Simulation summary

Task: estimate the r2SCAN on HSE06 geometries result for the manganese-zinc pair (Mn_Ga–Zn_Ga) in wurtzite GaN [P63mc] (charge 0, spin 3/2, about Cs symmetry, nucleus: Ga with 4 N at 1.91 to 2.00 Å, 3.2 Å from the atom with the most spin, mean of 2 alike) (remark: the isotropic part lacks core polarization; in a test radical the isotropic part was over 25% off the all-electron value).
Answer: isotropic hf interaction constant a of ⁶⁹Ga 28.9 MHz and Ga-69 dipolar hyperfine constant A_dip (A∥ = A_iso + 2A_dip) 1.69 MHz